First-principles data

amorphous form of InGaZnO4, O atom (bonded to 2 Ga and 1 Zn; 3.71 Å from the defect) at an O vacancy (charge 0; the missing O was bonded to 2 Ga and 1 Zn; nearest metals Ga at 1.6 Å, Ga at 1.6 Å, Zn at 2.0 Å, Zn at 3.8 Å and In at 3.8 Å) by HSE06 on r2SCAN geometries (remark: such values missed their lab check; a learned potential made the glass) => electric quadrupole coupling constant C_Q of the O-17 nucleus 4.88 MHz